First-principles data

DFT (r2SCAN) predicts that Pt2 Rh1 Ta1 [P4/mmm, No. 123] has a volume of 15 Å³ per atom.
DFT (r2SCAN) gives YPd7Sb2 [I4/mmm] a permittivity at 633 nm (ε1) of -1.2 and a permittivity at 633 nm (ε2) of 27.
r2SCAN+U gives Ba3 Ce1 Mn2 O9 [P-3m1, No. 164] a field gradient Vzz (Mn) of -0.02 ×10²¹ V/m², a field gradient's asymmetry (Mn) of 0.00, a quadrupole coupling size (Mn) of 0.158 MHz and a highest NQR line (Mn) of 0.047 MHz.
DFT (r2SCAN) gives Ca1 Ga1 Pt1 Sr1 [Amm2, No. 38] a resistivity times mean free path along worst axis of 44.9 ×10⁻¹⁶ Ω m².